baddeleyite-type hafnium oxide, titanium-fluorine pair (Ti_Hf–F_O), charge 0, spin 1/2, on the O site with 3 Hf at a mean 2.08 Å, about C1 symmetry, nucleus: O with 1 Ti at 2.12 Å and 3 Hf at 2.12 to 2.22 Å, 2.12 Å from the atom with the most spin by PBEsol on HSE06 geometries => ¹⁷O isotropic hyperfine coupling constant 3.02 MHz, ¹⁷O dipolar hyperfine coupling T (A∥ = a_iso + 2T) -1.49 MHz, electric quadrupole interaction constant eQV_zz/h of O-17 -0.98 MHz, site spin magnetisation (Voronoi-cell integration) 0.011 electrons
alpha-Al2O3 [R-3c], F on O's site next to Ge on Al's site, charge +1, spin 1/2, about C1 symmetry, nucleus: O with 3 Al at 1.86 to 1.98 Å and 1 Ge at 2.09 Å, 2.09 Å from the atom with the most spin by PBEsol on HSE06 geometries (remark: this charge is never the stable one) => ¹⁷O isotropic hyperfine coupling constant -51.9 MHz, ¹⁷O dipolar hyperfine coupling T (A∥ = a_iso + 2T) -13.6 MHz, electric quadrupole interaction constant eQV_zz/h of O-17 2.43 MHz, site spin magnetisation (Voronoi-cell integration) 0.085 electrons
monoclinic zirconia, silver atom occupying a zirconium lattice site, charge +2, spin 1/2, about C1 symmetry, nucleus: O with 4 Zr at 2.16 to 2.28 Å, 2.54 Å from the atom with the most spin by HSE06 (remark: a lower, rearranged state exists) => ¹⁷O isotropic hyperfine coupling constant -6.46 MHz, ¹⁷O dipolar hyperfine coupling T (A∥ = a_iso + 2T) -5.04 MHz, electric quadrupole interaction constant eQV_zz/h of O-17 -0.61 MHz, asymmetry parameter of the electric-field-gradient (EFG) tensor 0.70, site spin magnetisation (Voronoi-cell integration) 0.026 electrons, s contribution to the site's PAW-sphere spin magnetisation 0.001 electrons